Simulation summary

Within PBEsol at r2SCAN's lattice, O on P's site in zinc-blende GaP [F-43m] (charge -1, Cs symmetry) is found to have a mean O–Ga distance over 2 neighbors of the defect O atom in a 64-site cell with one k-point of 1.923 Å.